DFT results

freestanding (101)-oriented rutile GeO₂ (P42/mnm) film 6 cation layers thick, each face: 1 O sites substituted by 2 Cl per site, 2×1 cell, 46 Å²
functional: r²SCAN+rVV10
remark: the same calculation in HSE06 missed its lab check; the k-mesh can miss a band edge
ionization energy from the bulk VBM at the surface with the higher vacuum level: 8.33 eV
ionization energy from the bulk VBM at the surface with the lower vacuum level: 8.28 eV

I41/amd TiO₂ (anatase) as a freestanding (101) slab 6 cation layers thick, 1 Ce (on Ti) per 39 Å² 2×1 cell, clean faces, dopants at the film centre
functional: r²SCAN+rVV10
remark: not checked against measurements; the k-mesh can miss a band edge
ionisation potential referenced to the higher of the two faces' vacuum levels: 7.69 eV
IE (lower-E_vac face): 7.65 eV
higher-vacuum-level-side electron affinity: 5.05 eV
electron affinity (EA) on the lower-vacuum-level side: 5.01 eV
calculated electronic band gap (counting any surface states): 2.6 eV

a free-standing (011) film of 8 cation layers cut from polar orthorhombic (Pca21) Hf0.5Zr0.5O2, polar axis c, Hf and Zr in alternate planes, at -1.5% biaxial strain, bare
functional: r²SCAN+rVV10
remark: not checked against measurements; it may have no barrier to the lower form; only metastable; the k-mesh can miss a band edge
IE (positive polar face): 4.45 eV
IP (P⁻ surface): 6.49 eV
electron affinity E_vac − EC on the side with positive bound polarization charge: 1.75 eV
electron affinity (negative polarization face): 3.79 eV
calculated electronic band gap (counting any surface states): 2.7 eV

free-standing (101) slab of tetragonal (P42/nmc) Hf₀.₅Zr₀.₅O₂ with 6 cation layers, indexed on a 3.6 × 3.6 × 5.2 Å cell, Hf and Zr in alternate planes, bare, doped with 1 Ce for Hf per 45 Å² cell, dopants in the middle layers
functional: one-shot HSE06 on r²SCAN+rVV10 orbitals and geometries
remark: not checked against measurements; the k-mesh can miss a band edge
ionisation energy (mean of both faces): 7.89 eV
electron affinity referenced to the mean vacuum level of the two surfaces: 3.38 eV
calculated electronic band gap (counting any surface states): 4.5 eV

a free-standing (-111) film of 6 cation layers cut from monoclinic (P21/c) HfO2, with 2 H2O taken up on each face, doped with 1 Al for Hf and 1 interstitial H per 44 Å² cell, dopants in the outermost cation layer
functional: r²SCAN+rVV10
remark: not checked against measurements; sensitive to the arrangement of H; the k-mesh can miss a band edge
ionization energy of the surface near the dopants: 6.05 eV
IP (far surface): 6.23 eV
EA (surface nearest the dopants): 1.73 eV
electron affinity χ on the far side of the film: 1.91 eV
calculated electronic band gap (counting any surface states): 4.3 eV

a free-standing (111) film of 6 cation layers cut from polar orthorhombic (Pca21) HfO2, polar axis c, with 1 × (OH⁻ added on the positive face and H⁺ added on the negative face), doped with 2 Y for Hf and 1 O vacancy per 45 Å² cell, dopants in the middle layers
functional: r²SCAN+rVV10
remark: not checked against measurements; sensitive to the arrangement of H; the k-mesh can miss a band edge
IE (positive polar face): 6.52 eV
IP (P⁻ surface): 5.95 eV
electron affinity E_vac − EC on the side with positive bound polarization charge: 2.14 eV
electron affinity (negative polarization face): 1.57 eV
calculated electronic band gap (counting any surface states): 4.4 eV

unsupported 6-cation-layer (101) slab cleaved from ferroelectric o-ZrO₂ (Pca21), 3 adsorbed H₂O per face in a 37 Å² cell, negative face given 1 H⁺ taken from the positive face, polar direction c
functional: r²SCAN+rVV10
remark: not checked against measurements; sensitive to the arrangement of H; the k-mesh can miss a band edge
IE (positive polar face): 5.55 eV
electron affinity E_vac − EC on the side with positive bound polarization charge: 1.07 eV
electron affinity (negative polarization face): 1.40 eV

free-standing wz-GaN(101̄0) (bulk space group P6_3mc, thickness of 6 cation layers), 1 In_Ga in a bare 2×1 cell of 33 Å², dopants in the first subsurface cation layer
functional: one-shot HSE06 on r²SCAN+rVV10 orbitals and geometries
remark: not checked against measurements; the k-mesh can miss a band edge
ionization energy of the surface near the dopants: 6.30 eV
IP (far surface): 6.48 eV
EA (surface nearest the dopants): 3.62 eV
electron affinity χ on the far side of the film: 3.80 eV
calculated electronic band gap (counting any surface states): 2.7 eV

free-standing (112̄0) film of hexagonal La₂O₃, space group P-3m1, 7 cation layers thick, indices based on a 3.9 × 3.9 × 6.1 Å unit cell, bare surfaces
functional: HSE06 on r²SCAN+rVV10 geometries
remark: not checked against measurements; the k-mesh can miss a band edge
ionisation energy (mean of both faces): 4.64 eV
electron affinity referenced to the mean vacuum level of the two surfaces: 0.86 eV
calculated electronic band gap (counting any surface states): 3.8 eV

a free-standing (111) film of 6 cation layers cut from polar orthorhombic (Pca21) HfO2, polar axis c, with 1 × (OH⁻ added on the positive face and H⁺ added on the negative face), doped with 1 Si for Hf per 45 Å² cell, dopants in the outermost cation layer at the polarization's positive face
functional: r²SCAN+rVV10
remark: not checked against measurements; sensitive to the arrangement of H; the k-mesh can miss a band edge
IE (positive polar face): 6.57 eV
IP (P⁻ surface): 6.30 eV
electron affinity E_vac − EC on the side with positive bound polarization charge: 1.95 eV
electron affinity (negative polarization face): 1.68 eV
calculated electronic band gap (counting any surface states): 4.6 eV

a free-standing (110) film of 6 cation layers cut from tetragonal (P42/nmc) HfO2, indexed on a 3.6 × 3.6 × 5.2 Å cell, with 2 NH3 taken up on each face per 26 Å² cell
functional: r²SCAN+rVV10
remark: the same calculation in HSE06 missed its lab check; it may have no barrier to the lower form; sensitive to the arrangement of H; only metastable; the k-mesh can miss a band edge
ionisation energy from the bulk band edge (mean of both faces): 5.53 eV

isolated slab of 5 cation layers cleaved from bulk Fm-3m fluorite CeO₂ parallel to (111), surface loading of 3 NH₃ for every 51 Å² of each face
functional: one-shot HSE06 on r²SCAN+rVV10 orbitals and geometries
remark: this method missed its lab check; some molecules are loosely bound and turn easily; sensitive to the arrangement of H; the k-mesh can miss a band edge
ionisation energy from the bulk band edge (mean of both faces): 5.78 eV

a free-standing (110) film of 4 cation layers cut from rutile (P42/mnm) SnO2, 2×1 cell, with 2 × (O added as a peroxide) on each face per 43 Å² cell
functional: one-shot HSE06 on r²SCAN+rVV10 orbitals and geometries
remark: not checked against measurements; the k-mesh can miss a band edge
ionisation energy (mean of both faces): 8.30 eV
electron affinity referenced to the mean vacuum level of the two surfaces: 6.48 eV
calculated electronic band gap (counting any surface states): 1.8 eV

unsupported 6-cation-layer (100) slab cleaved from ferroelectric o-ZrO₂ (Pca21), P along c, 1×2 supercell, clean faces, 1 Ce_Zr per 51 Å² cell, dopants in the subsurface cation layer
functional: r²SCAN+rVV10
remark: not checked against measurements; the k-mesh can miss a band edge
ionization energy of the surface near the dopants: 7.52 eV
IP (far surface): 7.58 eV
EA (surface nearest the dopants): 5.45 eV
electron affinity χ on the far side of the film: 5.51 eV
calculated electronic band gap (counting any surface states): 2.1 eV

a free-standing (10-10) film of 6 cation layers cut from wurtzite (P63mc) AlN, 3×2 cell, bare, doped with 1 Sc for Al per 92 Å² cell, dopants in the second cation layer
functional: one-shot HSE06 on r²SCAN+rVV10 orbitals and geometries
remark: not checked against measurements; the k-mesh can miss a band edge
ionization energy of the surface near the dopants: 6.35 eV
IP (far surface): 6.46 eV
EA (surface nearest the dopants): 2.44 eV
electron affinity χ on the far side of the film: 2.55 eV
calculated electronic band gap (counting any surface states): 3.9 eV

free-standing (0001) film of hexagonal La₂O₃, space group P-3m1, 6 cation layers thick, Miller indices w.r.t. a = 3.9, b = 3.9, c = 6.1 Å, 2 by 2 supercell, clean, 1 Lu_La per 53 Å², dopants in the middle of the film
functional: r²SCAN+rVV10
remark: not checked against measurements; the k-mesh can miss a band edge; 4f levels left out
ionisation potential referenced to the higher of the two faces' vacuum levels: 5.72 eV
IE (lower-E_vac face): 5.49 eV
higher-vacuum-level-side electron affinity: 1.55 eV
electron affinity (EA) on the lower-vacuum-level side: 1.31 eV
calculated electronic band gap (counting any surface states): 4.2 eV